At the PW91 level, W (Im-3m) (ε_biax = +1.5% in the (110) plane, all other strains zero) shows an electronic density of states near the Fermi level (within about 0.2 eV) of 0.474 states/eV per atom, a mean carrier speed at the Fermi energy of 7.764 10⁵ m/s, a ΔE vs. the undeformed cell of 14.63 meV per atom and an average in-plane stress (tensile positive) of 9.562 GPa.
At the GGA-PBEsol level, BiAlPAs (Pmm2) (P = 2 GPa) (remark: doubtful) shows an electronic density of states near the Fermi level (within about 0.2 eV) of 0.196 states/eV per atom.
According to LDA, the vanadium niobium carbide VNbC2 (P-6m2) (biaxially strained by -1% in the (0001) plane) has an electronic density of states near the Fermi level (within about 0.2 eV) of 0.519 states/eV per atom and a mean carrier speed at the Fermi energy of 4.015 10⁵ m/s.
At the LAK level, hcp Ir (P63/mmc) (-2% biaxial strain in the (0001) plane) shows an electronic density of states near the Fermi level (within about 0.2 eV) of 1.123 states/eV per atom, a ΔE vs. the undeformed cell of 21.61 meV per atom and an average in-plane stress (tensile positive) of -12.07 GPa.
According to GGA-PBE, B2 IrAl (Pm-3m) (-2% [111] uniaxial strain) (remark: doubtful) has an electronic density of states near the Fermi level (within about 0.2 eV) of 0.239 states/eV per atom.
At the PBEsol+D3 level, the lithium calcium aluminum phosphide LiCaAlP2 (Pmmm) shows an electronic density of states near the Fermi level (within about 0.2 eV) of 0.508 states/eV per atom.
According to r²SCAN, rhombohedral Bi (R-3m) (-3% [1-100] uniaxial strain) (remark: doubtful) has an electronic density of states near the Fermi level (within about 0.2 eV) of 0.071 states/eV per atom.
At the GGA-PBEsol level, ordered Zr0.25Ti0.75Si (Pmm2) (remark: doubtful) shows an electronic density of states near the Fermi level (within about 0.2 eV) of 0.494 states/eV per atom.
At the WC level, FeCoPtNi (Pmmm) shows an electronic density of states near the Fermi level (within about 0.2 eV) of 0.717 states/eV per atom, a mean carrier speed at the Fermi energy of 3.687 10⁵ m/s, a DOS spin polarization near E_F of -37.56 % and a largest atomic spin magnetic moment of 2.880 Bohr magnetons.
According to r²SCAN, the barium magnesium osmium oxide Ba2MgOsO6 (Fm-3m) (P = 3 GPa) has an electronic density of states near the Fermi level (within about 0.2 eV) of 0.414 states/eV per atom, a DOS spin polarization near E_F of 99.96 % and a largest atomic spin magnetic moment of 0.885 Bohr magnetons.
According to WC, LuRu3B2 (P6/mmm) has an electronic density of states near the Fermi level (within about 0.2 eV) of 0.620 states/eV per atom.
According to GGA-PBE, an isolated sheet of HfPtSe3Te (-0.8% in-plane biaxial strain) (remark: doubtful) has an electronic density of states near the Fermi level (within about 0.2 eV) of 0.173 states/eV per atom.
According to GGA-PBE, BiP3 (R-3m) (at 2 GPa) has an electronic density of states near the Fermi level (within about 0.2 eV) of 0.288 states/eV per atom.
According to GGA-PBEsol, the hafnium zirconium titanium nitride HfZrTiN3 (P3m1) has an electronic density of states near the Fermi level (within about 0.2 eV) of 0.340 states/eV per atom.
According to GGA-PBE, In2GaNAs2 (P3m1) has an electronic density of states near the Fermi level (within about 0.2 eV) of 0.112 states/eV per atom.
At the GGA-PBE level, ordered Hf0.4Zr0.6C (R-3m) (biaxially strained by -1% in the (10-10) plane) shows an electronic density of states near the Fermi level (within about 0.2 eV) of 0.148 states/eV per atom, a ΔE vs. the undeformed cell of 4.327 meV per atom and an average in-plane stress (tensile positive) of -5.297 GPa.